1. LaNiGa₂ [Cmmm, no. 65], at 9 GPa: r²SCAN longest La–neighbour distance in the first coordination sphere 3.273 Å, ΔV/V0 -8.007 %